{"compound": "low-cristobalite SiO2(101) (single-silanol coverage: 4.9 nm⁻²)", "system": "band of the bend of OH bonded to Si (mixed with the Si-O stretch of OH bonded to Si; motion of the slab's own bonds; the lower in wavenumber of 2 such; 4 modes per cell) at the reacting site before the step Ge-O-H* + HfCl4 → Ge-O-HfCl3* + HCl (earlier: GeCl4 binds at O-H and loses Cl as HCl, then H2O replaces the grafted group's Cl with OH, releasing HCl (three times)), 1.6 nm² cell", "method": "DFT-PBEsol", "remark": "not checked against measurements; rough, from few k-points", "infrared intensity (per cell, summed over both in-plane directions) [km/mol]": 270}
{"compound": "(2×1) reconstruction of clean Si(001)", "system": "band of the Ge-Si stretch of SiH bonded to two Cl and Ge (one mode per cell) at the reacting site after the step SiH2Cl2(g) → SiHCl2* + H* (at the two atoms of one dimer (bare Ge and bare Ge)), 2.4 nm² cell", "method": "r2SCAN+rVV10", "remark": "not checked against measurements; the product may have lower forms", "infrared intensity (per cell, field normal to the surface) [km/mol]": 0.1}